Computed values

With PBEsol, we obtain for monoclinic aluminum orthovanadate (AlVO4) (P2/c) (external pressure of 3 GPa) (remark: without LO-TO splitting) a highest optical phonon frequency at Γ of 848 cm^-1.
Calculations on trigonal W2Zr2S7Se (P3m1) with r2SCAN+D3(BJ) (remark: without LO-TO splitting) yield a highest optical phonon frequency at Γ of 416 cm^-1.